GFN1-xTB (tight binding) run on rhombohedral InGa₄P₃As₂ (space group R3m, no. 160), uniaxial strain ε = +1% along [0001] finished: mean atomic volume = 23.5 A^3/atom